DFT results

With rev-vdW-DF2, we obtain for CH3CH2I* → C2H5* + I* on Ru(0001) with 3.1 Me-amd per nm² (1.59 nm² cell, Me-amd: N,N'-dimethylacetamidinate) (remark: this method missed its lab check on clean surfaces' barriers; any barrier to entering the layer is left out) an ETS − E(gas-phase reactant) of -0.31 eV.
With r2SCAN+rVV10//rev-vdW-DF2, we obtain for the reaction AlCl3* → AlCl2* + Cl* on Al-terminated Al3Ta(110) precovered with 7.2 Br per nm² (1.4 nm² cell) (remark: the same calculation in rev-vdW-DF2 missed its lab check on clean surfaces' barriers; the layer has a lower arrangement that the search missed; the surface itself rearranges; may include a further rebuilding of the surface; any barrier to entering the layer is left out) an ETS − E(gas-phase reactant) of -0.34 eV.
With r2SCAN+rVV10//rev-vdW-DF2, we obtain for the reaction N2H4* → 2 NH2* on Rh(211) precovered with 2.8 CH2CHCH2 per nm² (1.07 nm² cell) (remark: the same calculation in rev-vdW-DF2 missed its lab check on clean surfaces' barriers; any barrier to entering the layer is left out; the slab's lower magnetic state isn't used) an ETS − E(gas-phase reactant) of -0.92 eV.
With RPBE//rev-vdW-DF2, we obtain for H2O* → OH* + H* on Mo(321) precovered with 7.2 Cl/nm² (1.11 nm² cell) (remark: any barrier to entering the layer is left out) an ETS − E(gas-phase reactant) of 0.32 eV.
Calculations on IrH(PF3)4* → Ir(PF3)4* + H* on Ir(111) precovered with 3.7 N/nm² (1.61 nm² cell) with RPBE//rev-vdW-DF2 (remark: the barrier may be too low, as DFT didn't follow the whole path; any barrier to entering the layer is left out) yield an ETS − E(gas-phase reactant) of 1.75 eV.
Calculations on SiH3CH3* → CH3* + SiH3* on silicon-terminated C54-TiSi2(111) with 4.4 preadsorbed CH3CH(CH3)O/nm² (1.36 nm² cell) with RPBE//rev-vdW-DF2 (remark: the layer has a lower arrangement that the search missed; the surface itself rearranges; counts from the reactant's rearranged layer; the top may be too high, as its layer is in a higher form than the reactant's; the search may have missed a lower arrangement of the layer) yield an ETS − E(gas-phase reactant) of 2.63 eV.
Calculations on the reaction NiCp2* → Ni(cyclo[CCHCHCHCH])(Cp)* + H* on Ni/Si-terminated NiSi(111) precovered with 5.2 Cl per nm² (1.54 nm² cell) with rev-vdW-DF2 (remark: this method missed its lab check on clean surfaces' barriers; the layer rearranges into a higher form than its reference, and a lower one may exist; the search may have missed a lower arrangement of the layer; any barrier to entering the layer is left out) yield an ETS − E(gas-phase reactant) of -0.12 eV.
With RPBE//rev-vdW-DF2, we obtain for the reaction Ru(chd)(CO)3* → Ru(chd)(CO)2* + CO* on Al-terminated RuAl(100) precovered with 1.2 chd per nm² (1.61 nm² cell, chd: 1,3-cyclohexadiene) (remark: the saddle has no imaginary mode on a rigid slab; any barrier to entering the layer is left out; DFT didn't follow the whole path) an ETS − E(gas-phase reactant) of 1.72 eV.
With rev-vdW-DF2, we obtain for the reaction Al(N(CH3)2)2(Cp)* → Al(N(CH3)2)2* + (Cp)* on Al/Cu-terminated θ-CuAl2(101) (remark: this method missed its lab check; the saddle has no imaginary mode on a rigid slab) an ETS − E(gas-phase reactant) of -2.04 eV.
Calculations on the reaction Pt(CH2CHCH2)2* → Pt(CH2CHCH2)(CH2CHCH)* + H* on Si-terminated PtSi(011) (axes b < a < c) precovered with 3.8 CH3 per nm² (1.58 nm² cell) with r2SCAN+rVV10//rev-vdW-DF2 (remark: the same calculation in rev-vdW-DF2 missed its lab check on clean surfaces' barriers; the barrier may be too high, as the path starts above the reactants' lowest state; the layer rearranges into a higher form than its reference, and a lower one may exist; the barrier may be too low, as DFT didn't follow the whole path) yield an ETS − E(gas-phase reactant) of -1.26 eV and an ETS(covered) − ETS(clean), both relative to the gas phase of 2.19 eV.
Calculations on the reaction Co(CO)4* → Co(CO)3* + CO* on the Co/Si termination of CoSi(100) precovered by Cl at 6.8 per nm² (1.17 nm² cell) with RPBE//rev-vdW-DF2 (remark: the surface itself rearranges; the layer rearranges into a higher form than its reference, and a lower one may exist) yield an ETS − E(gas-phase reactant) of 0.87 eV.
Calculations on the reaction Rh(CH2CHCH2)(CO)2* → Rh(CH2CHCH2)(CO)* + CO* on Si-terminated MnP-type RhSi(011) (axes b < a < c) precovered with 7.6 CH3 per nm² (1.58 nm² cell) with optB88-vdW//rev-vdW-DF2 (remark: the same calculation in rev-vdW-DF2 missed its lab check on clean surfaces' barriers; the barrier may be far too high, as the path may not begin at the reactant's lowest pose; the layer rearranges into a higher form than its reference, and a lower one may exist; the search may have missed a lower arrangement of the layer) yield an ETS − E(gas-phase reactant) of 0.22 eV.
With RPBE//rev-vdW-DF2, we obtain for the surface reaction SiH2Cl2* → SiH2Cl* + Cl* on silicon-terminated TaSi2(10-12) precovered with 7.9 CH3O/nm² (1.53 nm² cell) (remark: the layer has a lower arrangement that the search missed; the saddle has no imaginary mode on a rigid slab; the surface itself rearranges; counts from the reactant's rearranged layer; the top may be too high, as its layer is in a higher form than the reactant's; the search may have missed a lower arrangement of the layer; may include a further rebuilding of the surface; a lower path, on which other bonds change too, may exist; the barrier may be too low, as DFT didn't follow the whole path) an ETS − E(gas-phase reactant) of 2.43 eV.
With RPBE//rev-vdW-DF2, we obtain for WO2Cl2(a) → WOCl2(a) + O(a) on Si-terminated t-WSi2(112) predosed to a coverage of 7.2 H atoms/nm² (1.24 nm² cell) an ETS − E(gas-phase reactant) of -0.04 eV and an ETS(covered) − ETS(clean), both relative to the gas phase of 0.24 eV.
With RPBE//rev-vdW-DF2, we obtain for the reaction POF3* → PF3* + O* on Pt(111) (remark: the barrier may be too low, as DFT didn't follow the whole path) an ETS − E(gas-phase reactant) of 1.36 eV.
Calculations on the reaction Nb(CH3)3Cl2* → Nb(CH3)2Cl2* + CH3* on Si-terminated NbSi2(10-12) precovered with 13.7 Si per nm² (1.53 nm² cell) with rev-vdW-DF2 (remark: this method missed its lab check on clean surfaces' barriers; the layer has a lower arrangement that the search missed; the barrier may be too high, as the path starts above the reactants' lowest state) yield an ETS − E(gas-phase reactant) of -0.17 eV and an ETS(covered) − ETS(clean), both relative to the gas phase of 1.38 eV.
Calculations on the splitting of Co(CH2CHCH2)(CO)3* into Co(CH2CHCH2)(CO)2* and CO* on the silicon-terminated (111) face of CoSi2 already carrying 6.1 adsorbed cobalt atoms per square nanometer (1.49 nm² cell) with RPBE//rev-vdW-DF2 (remark: the barrier may be far too high, as the path may not begin at the reactant's lowest pose) yield an ETS − E(gas-phase reactant) of -0.43 eV.
Calculations on the reaction SiH2I2* → SiHI2* + H* on Si-terminated tetragonal MoSi2(112) precovered with 9.7 CO per nm² (1.24 nm² cell) with optB88-vdW//rev-vdW-DF2 (remark: the same calculation in rev-vdW-DF2 missed its lab check on clean surfaces' barriers; the layer has a lower arrangement that the search missed; the surface itself rearranges; counts from the reactant's rearranged layer; the top may be too high, as its layer is in a higher form than the reactant's; may include a further rebuilding of the surface) yield an ETS − E(gas-phase reactant) of 2.97 eV.